DFT results

rhombohedral ScIn2AlO6 [R3], R3 order with 58% unlike pairs; SevenNet-l3i5+D3(BJ) (machine-learned potential); energy relative to the R3 ordering with 42% unlike pairs: 4.775 meV per atom